First-principles data

VMnCo6 (space group P-6m2) / PET-OMat-S (machine-learned potential) / elastic constant C44: 105.1 GPa / Poisson's ratio (Hill average): 0.199 / longitudinal speed of sound in a polycrystal: 6.113 km/s / transverse speed of sound in a polycrystal: 3.746 km/s / elastic Debye temperature: 559.9 K
ScCd3AlO6 (space group R3m) / MACE-MPA-0 (machine-learned potential) / elastic constant C44: 17.35 GPa / Poisson's ratio (Hill average): 0.389 / longitudinal speed of sound in a polycrystal: 5.457 km/s / transverse speed of sound in a polycrystal: 2.324 km/s / elastic Debye temperature: 326.3 K
L10 NiPd / PET-OMat-S (machine-learned potential) / elastic constant C44: 102.7 GPa / Poisson's ratio (Hill average): 0.333 / longitudinal speed of sound in a polycrystal: 5.025 km/s / transverse speed of sound in a polycrystal: 2.513 km/s / elastic Debye temperature: 355.4 K
CaPdInGe (space group R3m) / PET-MAD-S 1.6 (machine-learned potential) / elastic constant C44: 18.80 GPa / Poisson's ratio (Hill average): 0.364 / longitudinal speed of sound in a polycrystal: 3.645 km/s / transverse speed of sound in a polycrystal: 1.686 km/s / elastic Debye temperature: 199.2 K
LiGe₂ (space group No. 166) / PET-OMat-S (machine-learned potential) / elastic constant C44: 15.56 GPa / Poisson's ratio (Hill average): 0.178 / longitudinal speed of sound in a polycrystal: 3.804 km/s / transverse speed of sound in a polycrystal: 2.381 km/s / elastic Debye temperature: 287.9 K
beta-calcium nitride / PET-MAD-S 1.6 (machine-learned potential) / elastic constant C44: 41.41 GPa / Poisson's ratio (Hill average): 0.281 / longitudinal speed of sound in a polycrystal: 6.817 km/s / transverse speed of sound in a polycrystal: 3.761 km/s / elastic Debye temperature: 475.1 K
BaCoGa6 (space group P4/mmm) / SevenNet-0 (machine-learned potential) / elastic constant C44: 16.93 GPa / Poisson's ratio (Hill average): 0.363 / longitudinal speed of sound in a polycrystal: 3.691 km/s / transverse speed of sound in a polycrystal: 1.709 km/s / elastic Debye temperature: 212.3 K
MnCN₂ (manganese carbodiimide) (space group No. 194) / DFT-PBEsol (remark: not the ground state) / elastic constant C44: 14.23 GPa / largest spin moment on one atom: 4.218 μB / Poisson's ratio (Hill average): 0.335
IrCo₂CuAl₄ (space group No. 166) / MACE-MPA-0 (machine-learned potential) / elastic constant C44: 61.34 GPa / Poisson's ratio (Hill average): 0.320 / longitudinal speed of sound in a polycrystal: 5.954 km/s / transverse speed of sound in a polycrystal: 3.063 km/s / elastic Debye temperature: 439.9 K
CaAgTeCl (space group No. 166) / PET-MAD-S 1.6+D3(BJ) (machine-learned potential) / elastic constant C44: 17.09 GPa / Poisson's ratio (Hill average): 0.354
Pt₂Pb₅ (space group No. 166) / PET-OMAD-S (machine-learned potential) / elastic constant C44: 18.53 GPa / Poisson's ratio (Hill average): 0.400 / longitudinal speed of sound in a polycrystal: 2.469 km/s / transverse speed of sound in a polycrystal: 1.007 km/s / elastic Debye temperature: 113.7 K
Mn₂Ga₂Si (space group No. 164) / PET-OMat-S (machine-learned potential) / elastic constant C44: 57.58 GPa / Poisson's ratio (Hill average): 0.295 / longitudinal speed of sound in a polycrystal: 5.210 km/s / transverse speed of sound in a polycrystal: 2.809 km/s / elastic Debye temperature: 383.3 K
TlGeP (space group P3m1) / PET-OMat-S (machine-learned potential) / elastic constant C44: 24.13 GPa / Poisson's ratio (Hill average): 0.256 / longitudinal speed of sound in a polycrystal: 3.623 km/s / transverse speed of sound in a polycrystal: 2.074 km/s / elastic Debye temperature: 228.3 K
VCo₃ (space group No. 139) / PET-OMat-S (machine-learned potential) / elastic constant C44: 159.4 GPa / Poisson's ratio (Hill average): 0.258 / longitudinal speed of sound in a polycrystal: 6.405 km/s / transverse speed of sound in a polycrystal: 3.660 km/s / elastic Debye temperature: 543.1 K
CoTiN2 (space group P3m1) / PET-OMat-S (machine-learned potential) / elastic constant C44: 28.97 GPa / Poisson's ratio (Hill average): 0.376 / longitudinal speed of sound in a polycrystal: 7.299 km/s / transverse speed of sound in a polycrystal: 3.252 km/s / elastic Debye temperature: 508.7 K
Ta₆WPd (space group No. 139) / SevenNet-0 (machine-learned potential) / elastic constant C44: 26.31 GPa / Poisson's ratio (Hill average): 0.437 / longitudinal speed of sound in a polycrystal: 3.968 km/s / transverse speed of sound in a polycrystal: 1.323 km/s / elastic Debye temperature: 172.4 K
CdCoOS (space group No. 129) / CHGNet 0.3.0 (machine-learned potential) / elastic constant C44: 8.29 GPa / Poisson's ratio (Hill average): 0.355 / longitudinal speed of sound in a polycrystal: 3.426 km/s / transverse speed of sound in a polycrystal: 1.625 km/s / elastic Debye temperature: 210.4 K
YHfGe (space group No. 139) / PET-MAD-S 1.6 (machine-learned potential) / elastic constant C44: 57.68 GPa / Poisson's ratio (Hill average): 0.240 / longitudinal speed of sound in a polycrystal: 4.217 km/s / transverse speed of sound in a polycrystal: 2.467 km/s / elastic Debye temperature: 286.4 K
Hf₂MnCdC (space group No. 123) / SevenNet-l3i5 (machine-learned potential) / elastic constant C44: 42.81 GPa / highest zone-centre vibration of the computed cell: 891.6 cm⁻¹ / Poisson's ratio (Hill average): 0.332 / longitudinal speed of sound in a polycrystal: 4.158 km/s / transverse speed of sound in a polycrystal: 2.087 km/s / elastic Debye temperature: 275.5 K
Ta4CO2N (space group P4/mmm) / MACE-MPA-0 (machine-learned potential) (remark: doubtful: it relaxed to a cell whose proportions differ from the given one's by over 8%) / elastic constant C44: 54.51 GPa / Poisson's ratio (Hill average): 0.377 / longitudinal speed of sound in a polycrystal: 5.725 km/s / transverse speed of sound in a polycrystal: 2.542 km/s / elastic Debye temperature: 380.8 K
NaGaGeO4 (space group I-4) / MACE-MPA-0 (machine-learned potential) / elastic constant C44: 32.64 GPa / Poisson's ratio (Hill average): 0.278 / longitudinal speed of sound in a polycrystal: 4.728 km/s / transverse speed of sound in a polycrystal: 2.623 km/s / elastic Debye temperature: 351.9 K
Sr3Sc2O6 (space group I4/mmm) / MACE-MPA-0 (machine-learned potential) / elastic constant C44: 44.81 GPa / Poisson's ratio (Hill average): 0.286 / longitudinal speed of sound in a polycrystal: 6.173 km/s / transverse speed of sound in a polycrystal: 3.377 km/s / elastic Debye temperature: 450.4 K
Al₂V₃Mo₂ (space group No. 166) / MACE-MPA-0 (machine-learned potential) / elastic constant C44: 34.80 GPa / Poisson's ratio (Hill average): 0.363 / longitudinal speed of sound in a polycrystal: 6.284 km/s / transverse speed of sound in a polycrystal: 2.915 km/s / elastic Debye temperature: 400.6 K
B2 PdIn / DFT-PBEsol / elastic constant C44: 56.92 GPa / Poisson's ratio (Hill average): 0.387 / longitudinal speed of sound in a polycrystal: 4.116 km/s / transverse speed of sound in a polycrystal: 1.766 km/s / elastic Debye temperature: 230.5 K